At the optB88-vdW//rev-vdW-DF2 level, *SiHOH → *SiOH + *H on Mo5Si3(110) (Si-terminated) (remark: not checked against measurements) shows a reaction energy with each species adsorbed separately of -0.24 eV.

According to ωB97M-V//r²SCAN+rVV10, the reaction [C4H9S]* + Hf(NMe2)4 → NMe2* + [C4H9S]Hf(NMe2)3 (Hf(NMe2)4 = tetrakis(dimethylamido)hafnium) at a full inhibitor layer of butanethiol (bound by BuSH + OH* → C4H9S* + H2O; 3.3 per nm²) on amorphous HfO2 film surface with an areal OH density of 6.7/nm² (1.19 nm² supercell) (remark: not checked against measurements; one patch of a glass that a learned potential made) has an energy of the adsorbed products relative to the separated reactants of -0.47 eV and a ΔEr for non-interacting reactants going to non-interacting products of 0.06 eV.